clean Si(111)-2×2 with adatoms, neutral S atom on Si's site, 1.54 nm² cell | HSE06-D3(BJ)//r²SCAN+rVV10 (remark: r2SCAN+rVV10 missed its lab check; includes a rearrangement of the surface; its electronic state is in doubt) | ΔE<sub>seg</sub> from atomic layer 6 to an adatom-capped site of atomic layer 1 (top layer = 1), negative if favourable: -1.72 eV | segregation energy from layer 6 to a threefold site in the outermost layer, negative if favored: -2.15 eV | E<sub>seg</sub>(6→2), negative = favourable: -1.14 eV | segregation energy from the 6th to the 3rd atomic layer, negative if favorable: -0.80 eV
ordered GeSe<sub>0.25</sub>S<sub>0.75</sub> [P-1], Mo<sub>Ge</sub> center, chemically ordered alloy, 2i site, 3 S neighbors, mean bond length 2.44 Å | DD-RSH-CAM | closest molybdenum–sulfur distance, charge state -2: 2.43 Å | Mo displacement from the ideal lattice site, charge state -2: 0.86 Å
H-saturated Si(100)-2×1 (two H per dimer, one on each Si), reaction Si-H* + SiH3Me → Si-SiH2Me* + H2 (ligand exchange on a hydrogen-ended surface), simulation cell of area 1.18 nm² | r²SCAN+rVV10 | out-of-plane dipole moment change per cell from the starting surface to the transition state (outward positive): 0.10 e Å | outward dipole moment change Δμ per cell after the reaction step, relative to the surface before it, excluding any gas-phase product: 0.11 e Å
cubic Y<sub>2</sub>O<sub>3</sub>, Si<sub>Y</sub> center, Y site, CN = 6 (O), d<sub>avg</sub> = 2.28 Å, M = 0 μB (q = -1), 1 μB (q = -2), metastable at q = -2 | r2SCAN (remark: it has rearranged away from the named sites; one charge would lose its carrier to a band; the host also self-traps holes; such energies were too low in their lab check) | classical (Franck-Condon) emission energy for radiative hole capture at charge -2: 3.61 eV
reaction Ni(CO)4* → Ni(CO)3* + CO* on Ni-terminated δ-Ni2Si(100) (axes b < a < c) precovered with 5.7 CH3 per nm², A = 1.05 nm² | rev-vdW-DF2 (remark: this method missed its lab check on clean surfaces' barriers; the layer rearranges into a higher form than its reference, and a lower one may exist; the saddle is mainly another motion than the bond's breaking) | energy of the activated complex relative to the reactant in the gas phase: -0.99 eV
elementary step Hf(N(CH<sub>3</sub>)<sub>2</sub>)(Cp)* → Hf(N(CH<sub>3</sub>)<sub>2</sub>)* + (Cp)* on the mixed Hf/N termination of HfN(100) | harmonic transition-state theory on rev-vdW-DF2 (remark: this method missed its lab check on barriers; close to its periodic image, so may depend on the cell's size) | log10 of the forward rate constant in s⁻¹ at 200 °C: -6.8 | log10 of the forward rate constant in s⁻¹ at 300 °C: -3.3 | log10 of the forward rate constant in s⁻¹ at 400 °C: -0.8 | log10 of the backward rate constant in site⁻¹ s⁻¹ at 300 °C and unit coverages: 7.4
otherwise adsorbate-free AlN(10-10) surface, reaction H2(g) + C2H5* → H* + C2H6(g) (exchange with a surface group; the molecule's H atom bonds to the surface group's C atom, and the rest of the molecule stays on the surface) at a surface Al atom, adjacent N-H group, surface supercell of 1.23 nm² | transition-state theory on ωB97M-V//r²SCAN+rVV10 (remark: not checked against measurements) | log10 of the reaction rate per free site in s⁻¹ from the gas at 1 Torr and 1100 °C: 0.3 | log10 of the reaction rate per free site in s⁻¹ from the gas at 1 Torr and 1350 °C: 0.8 | log10 of the reaction rate per free site in s⁻¹ from the gas at 1 Torr and 1600 °C: 1.2
Bi diffusion in bulk fcc Rh | r2SCAN (remark: this method missed its lab check) | Q = E<sub>f</sub> + E<sub>m</sub> (E<sub>f</sub> = 0 if no defect must form): 3.18 eV
wurtzite InN, C<sub>In</sub> center, orientationally averaged, 1×10²⁰ cm⁻³ defects in the +1 charge state, C displaced from the lattice site on relaxation, without phonon–carrier scattering | HSE06 (partly with r²SCAN force constants) + T-matrix and Boltzmann transport (remark: the same calculation in r2SCAN missed its lab check on dopants that give free carriers; the defect's scattering is probably a little low; from a small supercell, whose images affect the defect strongly; rough, as an atom is too loosely held to be harmonic) | lattice thermal conductivity κ<sub>L</sub> at 300 K for a boundary mean free path of 20 nm: 7.77 W/mK | lattice thermal conductivity κ<sub>L</sub> at 300 K for a boundary mean free path of 100 nm: 12.8 W/mK | lattice thermal conductivity κ<sub>L</sub> at 300 K for a boundary mean free path of 1000 nm: 16.5 W/mK
monoclinic HfO2 [P21/c], Si on Hf's site next to interstitial Cu, charge 0, C1 symmetry, local vibrational mode: the highest of 2 | PBEsol at r²SCAN's lattice (remark: its lab check passed, but had no case like this) | ν<sub>harm</sub>: 908 cm^-1
gas-phase dissociation CoCl<sub>2</sub>(thf) → CoCl(thf) + Cl, thf: tetrahydrofuran | PBE0-D3(BJ)//ωB97X-D3(BJ) (remark: not checked against measurements) | bond dissociation energy (BDE) at 0 K: 3.89 eV
metal-ferroelectric-metal stack of (111)-oriented Pca2_1 Hf<sub>0.5</sub>Zr<sub>0.5</sub>O<sub>2</sub> and Pt(111) electrodes at zero bias, 6 cation planes thick, ordered alloy, fcc Pt strained to fit the film, abrupt single-domain model, polarization counted from cubic fluorite, with 1 O removed for each outermost cation at its top interface | TASK on r²SCAN+rVV10 geometries (remark: not checked against measurements; an electrode reconstructed) | ferroelectric modulation of the two-interface mean electron barrier (P↑ minus P↓): -0.34 eV
amorphous In-Ga oxide (In:Ga = 2:1), O atom (bonded to 1 In and 2 Ga at 1.84 to 2.09 Å), defect-free, quenched sample 4 | r2SCAN (remark: such values missed their lab check; a learned potential made the glass) | ¹⁷O C_Q: 4.55 MHz | asymmetry η<sub>Q</sub> of the quadrupole coupling tensor: 0.47
Ruddlesden-Popper Sr<sub>5</sub>Ti<sub>4</sub>O<sub>13</sub> with 2 Sr replaced by Ba per 2 formula units, lowest arrangement found, stress-free, space group Aea2, the ideal Ruddlesden-Popper cell's axes a ≤ b | LDA (remark: not checked against measurements; functionals disagree on whether it's polar; the cell is polar, so this may be a frozen ferroelectric's response; includes local shifts around the defects) | ionic polarization calculated from formal charges: 1.1 μC cm⁻²
fluorinated β-Ga<sub>2</sub>O<sub>3</sub>(010), θ(F) = 11.6 nm⁻², ligand transfer F* + Al(CH3)3 → CH3* + AlF(CH3)2, which hands CH3 to a top Ga atom (originally bonded to 3 F and 2 O), cell area 1.37 nm² | rev-vdW-DF2//r²SCAN+rVV10 (remark: not checked against measurements; the surface is metastable, as it has a lower form) | ΔE of the deepest bound state found vs. the separated reactants: -3.26 eV | reaction energy from the strongest-bound state located to the separated products: 1.91 eV
amorphous In-Ga-Zn oxide (In:Ga:Zn = 4:1:1), O atom (bonded to 4 In; 3.31 Å from the defect) at an O vacancy (charge +2; the missing O was bonded to 2 In and 1 Ga; nearest metals Ga at 2.2 Å, In at 2.3 Å, In at 2.4 Å, Zn at 3.0 Å and In at 3.0 Å) | r2SCAN (remark: such values missed their lab check; a learned potential made the glass; includes a lasting rearrangement of the glass) | ¹⁷O C_Q: -2.19 MHz | asymmetry η<sub>Q</sub> of the quadrupole coupling tensor: 0.87
an O vacancy near the interface of nitrided SiO2 on Si(110), 3.4 Å into the amorphous SiO2 from interface 1, at a site bonded to 2 Si | HSE06 (remark: one site in one model; one charge is only metastable; this method missed its lab check) | +2/0 trap level above the silicon valence band edge: -0.70 eV | thermodynamic transition level (+2/0), energy below the conduction band minimum of Si: 1.83 eV | Fermi level above the amorphous SiO<sub>2</sub> VBM at which charge states +2 and 0 have equal formation energy: 2.83 eV | E<sub>CBM</sub>(a-SiO<sub>2</sub>) − ε(+2/0): 4.64 eV | +1/0 trap level above the silicon valence band edge: -1.45 eV | thermodynamic transition level (+1/0), energy below the conduction band minimum of Si: 2.58 eV
polar orthorhombic (Pca21) ZrO2 with Ga on 6.25% of the cation sites and compensating vacancies on 1.56% of the O sites, clamped to the polar phase's (001) plane at +2% biaxial strain, in its own lowest orientation, one quasi-random Zr30Ga2O63 cell | LDA (remark: not checked against measurements) | min(a<sub>pc</sub>, b<sub>pc</sub>, c<sub>pc</sub>): 4.941 Å | second-longest pseudocubic lattice parameter: 5.107 Å | largest pseudocubic lattice parameter: 5.301 Å
the reaction Mo(PhEt)2* + O* → Mo(PhEt)* + cyclo[C(CH2CH3)(O)CHCHCHCHCH]* on Mo(110), PhEt: ethylbenzene | harmonic transition-state theory on rev-vdW-DF2 (remark: this method missed its lab check on barriers; an adsorbate's ring lies on the surface, and has nearly left its metal; the path may rise further; only an estimate, as no saddle converged) | log10 of the backward rate constant in site⁻¹ s⁻¹ at 300 °C and unit coverages: -13.5
interstitial Ga near the interface of amorphous SiO2 on amorphous InGaZnO4 (model 2), 2.3 Å into the amorphous SiO2 from interface 2, bonded to 4 O at charge +3, bonded to 1 O at charge +1 | r2SCAN (remark: one site in one model; a metastable level in HSE06; its depth differs with its charge; the same calculation in HSE06 missed its lab check) | Fermi level above the amorphous InGaZnO<sub>4</sub> VBM at which charge states +2 and +1 have equal formation energy: 1.01 eV
surface reaction CH<sub>3</sub>CH<sub>2</sub>I_ads → C<sub>2</sub>H<sub>5</sub>_ads + I_ads on Ir(111) with 4.8 × 10¹⁴ cm⁻² of preadsorbed I, A = 1.03 nm² | harmonic transition-state theory on optB88-vdW//rev-vdW-DF2 (remark: the same calculation in rev-vdW-DF2 missed its lab check on clean surfaces' barriers; further bonds break past the saddle) | log10 of the forward rate constant in s⁻¹ at 200 °C: 9.9 | log10 of the forward rate constant in s⁻¹ at 300 °C: 10.3 | log10 of the forward rate constant in s⁻¹ at 400 °C: 10.7 | log10 of the backward rate constant in site⁻¹ s⁻¹ at 300 °C and unit coverages: 5.5
hexagonal GaN, (Fe<sub>Ga</sub> + Mg<sub>Ga</sub>) complex, charge 0, spin 2, about Cs symmetry, nucleus: Ga with 4 N at 1.93 to 1.96 Å, 3.2 Å from the atom with the most spin, mean of 2 alike | DD-PBE0 on HSE06 geometries (remark: the isotropic part lacks core polarization) | A<sub>iso</sub>(⁶⁹Ga): 17.5 MHz | b(⁶⁹Ga) (axial hf term, A∥ = a + 2b): 2.21 MHz
iridium at the coincidence-lattice interface between the (001) faces of Mo and TiN, substituting for Mo 1.8 Å from the interface plane, one solute atom per 0.79 nm², matched at 8:9 surface cells, rotated by 45°, TiN strained by -0.7% and -0.7% | r2SCAN (remark: not checked against measurements; an idealized interface, with no sites tried inside the TiN) | impurity segregation energy with respect to the substitutional position in bulk Mo (negative = attractive): -2.59 eV
α-quartz SiO2(0001) with 9.7 geminal silanols per nm², C atom (in C2H6In; bonded to 3 H and In; one of 2 alike) of the adsorbed product of the step O-H* + InMe3 → O-InMe2* + CH4, coverage 0.70 per nm² | PBEsol ΔSCF on r²SCAN+rVV10 geometries (remark: its lab check passed, but had no case like this; the product may have lower forms) | C 1s binding energy (referenced to the vacuum level of the adsorbate-free surface, calibrated to one measured line): 289.49 eV
β-Si3N4(0001) with 6.0 NH2 and 6.0 NH per nm², etch step (*N)2(*NH)Si(CH3) + HF(g) → (*N)2(*NH)SiF + CH4(g) (HF replacing CH3), 1.50 nm² cell | HSE06-D3(BJ)//r²SCAN+rVV10 with a ωB97M-V cluster correction (remark: not checked against measurements) | pre-reaction adsorption energy (negative = favorable): -0.73 eV | reaction energy ΔE<sub>r</sub> (free reactants → free products): -1.75 eV | reaction energy before product desorption (relative to isolated reactants): -1.90 eV | desorption energy E<sub>des</sub> of the volatile product: 0.15 eV
cleavage of the Si–Si bond in the Si cluster model Si(SiH<sub>3</sub>)F<sub>2</sub>-SiH<sub>3</sub> by aqueous OH⁻, 2 additional explicit water molecules, 1 M etchant, associative mechanism | ωB97M-V/SMD//B3LYP-D4 (remark: this method missed its lab check) | free energy of activation ΔG<sub>act</sub> (25 °C, max. rise from reactants or any prior minimum): 40.2 kJ mol⁻¹ | decadic logarithm of the Eyring–Polanyi rate per bond in s⁻¹ at 25 °C with etchant at 1 mol dm⁻³: 5.7
lone Ni ad-atom on Nb(110) | RPBE (remark: the same calculation in r2SCAN+rVV10 missed its lab check on metal adatoms) | adsorption energy referenced to the isolated gas-phase atom (negative if bound): -4.142 eV
GaF3(01-12) at its fivefold site, ligand transfer F* + NbCl5 → Cl* + NbFCl4, which hands Cl to a top Ga atom (originally bonded to 5 F), 2.01 nm² cell | r²SCAN+rVV10 (remark: not checked against measurements; the ligand ends on another atom) | reaction energy from the strongest-bound state located to the separated products: 1.95 eV
wz-AlN:Ca,Hf with 16.7% Ca and 16.7% Hf as percentages of all cation sites, -3% biaxially strained (0001) film, disorder represented by a single Al<sub>32</sub>Ca<sub>8</sub>Hf<sub>8</sub>N<sub>48</sub> SQS, concerted polarization flip through the flat-layered hexagonal structure | LDA (remark: not checked against measurements; the saddle didn't fully converge) | ferroelectric switching barrier: 451.9 meV per formula unit
monoclinic ZrO<sub>2</sub>, Ta<sub>Zr</sub> center, charge 0, spin 1/2, about C1 symmetry, nucleus: O with 1 Ta at 2.12 Å and 3 Zr at 2.16 to 2.27 Å, 2.12 Å from the atom with the most spin | PBEsol on HSE06 geometries | ¹⁷O isotropic hyperfine coupling constant: 1.44 MHz | ¹⁷O anisotropic HFCC A<sub>aniso</sub> (A∥ = A<sub>iso</sub> + 2A_aniso): -2.75 MHz | net spin within the atom's Voronoi cell: 0.031 electrons
O vacancy near the interface of the (001) face of monoclinic HfO<sub>2</sub> on amorphous SiO<sub>2</sub>, 0.6 Å into the amorphous SiO2 from interface 2, total charge +1, reaction: H in the O vacancy → the vacancy + H on a nearby anion | HISS + transition-state theory with a kT/h prefactor (remark: one path at one site in one model; not checked against measurements) | order of magnitude, log10(k/s⁻¹), of the forward rate with zero-point vibrational energy correction at 125 °C: -23.1 | order of magnitude, log10(k/s⁻¹), of the forward rate with zero-point vibrational energy correction at 400 °C: -8.2
hydroxyl-terminated hexagonal La<sub>2</sub>O<sub>3</sub>(0001) with a surface OH density of 10.0 nm⁻², O atom (in HO2; bonded to O, and to 3 La of the surface) of the adsorbed product of the step OH* + H2O2 → OOH* + H2O, areal coverage of 0.83 per square nanometer | PBEsol ΔSCF on r²SCAN+rVV10 geometries (remark: its lab check passed, but had no case like this; one of several forms of this termination; the surface is metastable, as it has a lower form; the product may have lower forms; a little less sure, as it converged slowly) | O 1s binding energy (referenced to the vacuum level of the adsorbate-free surface, calibrated to one measured line): 535.36 eV